{"formula": "RhSi₄P₄", "sg": "P1", "xc": "r2SCAN", "bulk modulus B [GPa]": 109}
{"formula": "NbMn₃Rh₄", "sg": "P4/mmm", "xc": "r2SCAN", "electron occupation of the 4d subshell per niobium atom": 4.0, "centroid of the occupied Nb 4d PDOS (E_F = 0) [eV]": -3.44, "electron occupation of the 3d subshell per manganese atom": 5.5, "centroid of the occupied Mn 3d PDOS (E_F = 0) [eV]": -2.82, "electron occupation of the 4d subshell per rhodium atom": 8.4, "centroid of the occupied Rh 4d PDOS (E_F = 0) [eV]": -2.92}
{"formula": "ZrNiZn₄", "sg": "Pmma", "xc": "r2SCAN", "average Bader charge of Zr [e]": 1.52, "average Bader charge of Ni [e]": -0.73, "average Bader charge of Zn [e]": -0.20}
{"formula": "Mo3Rh2Pt2", "sg": "P-1", "xc": "r2SCAN", "Mo-4d N(E_F) per eV per Mo atom": 0.88, "Rh-4d N(E_F) per eV per Rh atom": 0.80, "Pt-5d N(E_F) per eV per Pt atom": 0.31}
{"formula": "Sc₂NiSn", "sg": "P2₁/m", "xc": "r2SCAN", "principal EFG component V_zz at the Ni site [×10²¹ V/m²]": 1.42, "asymmetry parameter of the electric field gradient at Ni": 0.18, "magnitude of the Ni quadrupole coupling constant [MHz]": 5.57, "highest NQR transition frequency for Ni [MHz]": 2.80, "principal EFG component V_zz at the Sn site [×10²¹ V/m²]": 10.1, "asymmetry parameter of the electric field gradient at Sn": 0.08}
{"formula": "Rb₂SnO₂S", "sg": "Cmcm", "xc": "r2SCAN shifted to the HSE06 gap", "direct absorption onset at α = 1 μm⁻¹ [eV]": 3.73, "theoretical optical absorption onset relative to E_g [eV]": 0.29, "direct absorption onset at α = 10 μm⁻¹ [eV]": 4.67, "optical absorption coefficient for vertical transitions at a wavelength of 589 nm [per μm]": 0.00, "ideal solar cell efficiency η (thickness L = 0.5 μm, direct absorption) [%]": 0.8}
{"formula": "ScRhCuSi₂", "sg": "I4̄m2", "xc": "r2SCAN", "d_NN(Si–Si) [Å]": 2.29, "Cu–Si nearest-neighbor distance [Å]": 2.36, "Rh–Si nearest-neighbor distance [Å]": 2.36, "Sc–Si nearest-neighbor distance [Å]": 2.96}
{"formula": "Ni₆SiB₂", "sg": "Immm", "xc": "r2SCAN", "L* value": 80, "a* value": 0.00, "b* value": 5, "CIELAB chroma C*": 5}